amorphous SiO₂ with 4.1×10¹⁴ OH/cm², tricarbonyl(trimethylenemethane)ruthenium adsorbed on a full inhibitor layer of trimethoxy(phenyl)silane (bound by SiPh(OMe)3 + H* → SiC8H11O2* + CH4O; 2.1 per nm²), cell footprint 1.45 nm² by HSE06-D3(BJ)//r2SCAN+rVV10 (remark: not checked against measurements; one patch of a glass that a learned potential made; the slab has a lower form) → molecular E_ads, negative for exothermic adsorption -0.69 eV
clean (110) surface of tungsten, MoCl5 adsorbed on a full inhibitor layer of dichlorodimethylsilane (bound by SiMe2Cl2 → SiC2H6* + 2 Cl*; 2.0 per nm²), less one molecule per cell,, cell footprint 1.48 nm² by rev-vdW-DF2//r2SCAN+rVV10 (remark: not checked against measurements; the inhibitors move aside, over an unknown barrier) → molecular E_ads, negative for exothermic adsorption -6.11 eV
clean (0001) surface of ruthenium, H2O adsorbed on a full inhibitor layer of butanethiol (bound by BuSH → C4H9S* + ½ H2; 5.7 per nm²), cell footprint 1.57 nm² by optB88-vdW//r2SCAN+rVV10 (remark: r2SCAN+rVV10 missed its lab check on layers' densities and losses) → molecular E_ads, negative for exothermic adsorption 0.00 eV
amorphous Si₃N₄ surface with 4.3 NH₂ nm⁻² and 4.3 NH nm⁻², bis(ethylcyclopentadienyl)ruthenium adsorbed on a full inhibitor layer of acetic acid (bound by AcOH + NH2* → C2H3O2* + NH3; 4.3 per nm²), less one molecule per cell,, cell footprint 1.16 nm² by rev-vdW-DF2//r2SCAN+rVV10 (remark: not checked against measurements; one patch of a glass that a learned potential made; the slab has a lower form) → molecular E_ads, negative for exothermic adsorption -0.81 eV